First-principles data

Within PET-OMat-S (machine-learned potential), tetragonal ScNi2P2 (scandium nickel phosphide) (space group I4/mmm) is found to have an elastic constant C44 of 72.78 GPa, a Poisson's ratio (Hill average) of 0.315, a longitudinal speed of sound in a polycrystal of 6.578 km/s, a transverse speed of sound in a polycrystal of 3.421 km/s and an elastic Debye temperature of 483.7 K.

Within PET-OMat-S+D3(BJ) (machine-learned potential), hexagonal YZn3N3 (yttrium zinc nitride) (space group P6_3/mmc) is found to have an elastic constant C44 of 69.82 GPa and a Poisson's ratio (Hill average) of 0.267.

Within PET-MAD-S 1.6 (machine-learned potential), rhombohedral intermetallic BaZnAl2 (space group R-3m) is found to have an elastic constant C44 of 26.73 GPa, a Poisson's ratio (Hill average) of 0.255, a longitudinal speed of sound in a polycrystal of 4.271 km/s, a transverse speed of sound in a polycrystal of 2.450 km/s and an elastic Debye temperature of 274.0 K.

trigonal LaIrSbO6 (space group P312) was studied in MACE-MPA-0 (machine-learned potential), where its elastic constant C44 equals 47.91 GPa, its Poisson's ratio (Hill average) equals 0.350, its longitudinal speed of sound in a polycrystal equals 5.125 km/s, its transverse speed of sound in a polycrystal equals 2.459 km/s and its elastic Debye temperature equals 340.1 K.

Within MACE-MPA-0 (machine-learned potential), rhombohedral intermetallic Pt3Sn4 (space group R-3m) is found to have an elastic constant C44 of 28.84 GPa and a Poisson's ratio (Hill average) of 0.374.

Within MACE-MPA-0 (machine-learned potential), tetragonal intermetallic Pt3NiAl4 (space group P4/mmm) (remark: doubtful: it relaxed to a cell whose proportions differ from the given one's by over 8%) is found to have an elastic constant C44 of 72.50 GPa and a Poisson's ratio (Hill average) of 0.369.

Within MACE-MPA-0 (machine-learned potential), trigonal Sn5Ge3Si4 (space group P3m1) is found to have an elastic constant C44 of 22.84 GPa, a Poisson's ratio (Hill average) of 0.317 and a Vickers hardness (empirical estimate) of 3.493 GPa.

Within PBEsol, CsMnBiCl6 (space group P312) is found to have an elastic constant C44 of 5.87 GPa, a largest spin moment on one atom of 4.437 μB, a Poisson's ratio (Hill average) of 0.343, a longitudinal speed of sound in a polycrystal of 2.578 km/s, a transverse speed of sound in a polycrystal of 1.259 km/s and an elastic Debye temperature of 130.0 K.

tetragonal intermetallic CoCu5Al (space group I4mm) was studied in SevenNet-0 (machine-learned potential), where its elastic constant C44 equals 61.79 GPa, its Poisson's ratio (Hill average) equals 0.370, its longitudinal speed of sound in a polycrystal equals 5.173 km/s, its transverse speed of sound in a polycrystal equals 2.349 km/s and its elastic Debye temperature equals 344.3 K.

chalcopyrite ZnGeN2 was studied in MACE-MPA-0 (machine-learned potential), where its elastic constant C44 equals 143.1 GPa, its Poisson's ratio (Hill average) equals 0.265, its longitudinal speed of sound in a polycrystal equals 7.097 km/s, its transverse speed of sound in a polycrystal equals 4.012 km/s and its elastic Debye temperature equals 583.5 K.

Within PET-OMat-S (machine-learned potential), tetragonal TaVSi (tantalum vanadium silicide) (space group P4/nmm) is found to have an elastic constant C44 of 109.1 GPa and a Poisson's ratio (Hill average) of 0.330.

PtAu4Cu5 (space group P4/mmm) was studied in PET-MAD-S 1.6 (machine-learned potential), where its elastic constant C44 equals 63.26 GPa, its Poisson's ratio (Hill average) equals 0.370, its longitudinal speed of sound in a polycrystal equals 3.608 km/s, its transverse speed of sound in a polycrystal equals 1.637 km/s and its elastic Debye temperature equals 225.7 K.